Calculated properties

We ran DFT-r2SCAN on Cu2PuSi2 (No. 139) and found that its electron occupation of the 3p subshell per silicon atom is 3.0 and its normalized first moment of the occupied Si 3p projected density of states about EF is -3.50 eV.

We ran DFT-r2SCAN on CuAgSe3 (No. 15) and found that its electron occupation of the 4d subshell per silver atom is 9.8, its normalized first moment of the occupied Ag 4d projected density of states about EF is -4.01 eV, its electron occupation of the 3d subshell per copper atom is 9.7, its normalized first moment of the occupied Cu 3d projected density of states about EF is -2.57 eV, its electron occupation of the 4p subshell per selenium atom is 4.4 and its normalized first moment of the occupied Se 4p projected density of states about EF is -3.53 eV.

We ran r2SCAN+rVV10 on SnGa2HgCl8 (No. 166) and found that its electron occupation of the 5d subshell per mercury atom is 10, its band center ε_5d − E_VBM of occupied Hg states is -3.67 eV, its electron occupation of the 4s subshell per gallium atom is 0.9, its band center ε_4s − E_VBM of occupied Ga states is -9.45 eV, its electron occupation of the 4p subshell per gallium atom is 1.5 and its electron occupation of the 5s subshell per tin atom is 2.0.

We ran r2SCAN+rVV10 on C10H16BrCuN4Se2 (C2/c) and found that its electron occupation of the 2p subshell per carbon atom is 2.8, its band center ε_2p − E_VBM of occupied C states is -6.44 eV, its electron occupation of the 4p subshell per selenium atom is 4.4, its band center ε_4p − E_VBM of occupied Se states is -2.39 eV, its electron occupation of the 4p subshell per bromine atom is 5.7 and its band center ε_4p − E_VBM of occupied Br states is -2.14 eV.